At the r²SCAN level, Cu2ScAlO4 (R-3m) (2 + 2 superlattice) shows a ΔEf of -2.40 eV per atom.

According to PET-OMat-S (machine-learned potential), ScCu2Ag2Sn (Imm2) (1 + 1 superlattice) has a ΔEf of -0.12 eV per atom.

According to PBEsol, TaIr2Co (Ama2) has a ΔEf of -0.52 eV per atom.

According to MS-PBEl, Hf2TeSe (Pmc2_1) (remark: doubtful: it includes the strain energy of another functional's geometry) has a ΔEf of -0.82 eV per atom.

According to vdW-DF-C09, YScTa2Ir4Sb4 (Pm) (1 + 1 superlattice) (remark: doubtful: it includes the strain energy of another functional's geometry) has a ΔEf of -0.65 eV per atom.

At the WC level, Cu4InSb (F-43m) (remark: doubtful: it includes the strain energy of another functional's geometry) shows a ΔEf of 0.05 eV per atom.

At the HSE06 level, YCd3 (Fm-3m) shows a ΔEf of -0.32 eV per atom.

At the SevenNet-0 (machine-learned potential) level, NiPtGe4 (P21212) (2 + 2 superlattice) (remark: doubtful: it relaxed to a cell whose proportions differ from the given one's by over 8%) shows a ΔEf of -0.28 eV per atom.

According to r²SCAN, LaYNi2Au (Amm2) (1 + 1 superlattice) has a ΔEf of -0.57 eV per atom.

At the LDA level, an ultrathin sheet of Sc2Se3 shows a ΔEf of -1.67 eV per atom.

At the PBEsol level, Ti2Ni3CuGa2 (P3m1) shows a ΔEf of -0.47 eV per atom.

According to MS-PBEl, NbVRu4Zn2 (P4/mmm) (1 + 1 superlattice) (remark: doubtful: it includes the strain energy of another functional's geometry) has a ΔEf of -0.27 eV per atom.

According to MACE-MPA-0 (machine-learned potential), Ta6RhSb (Pm-3) (1 + 1 superlattice) has a ΔEf of -0.17 eV per atom.

According to HSE06, Cr3Si-type Mo3Al (remark: doubtful: it includes the strain energy of another functional's geometry) has a ΔEf of -0.24 eV per atom.

According to PET-OMat-S (machine-learned potential), HfRh2AsP (P3m1) (3 + 3 superlattice) has a ΔEf of -0.76 eV per atom.

At the SevenNet-0 (machine-learned potential) level, NbMoIr2Co4 (C2) (2 + 2 superlattice) shows a ΔEf of -0.21 eV per atom.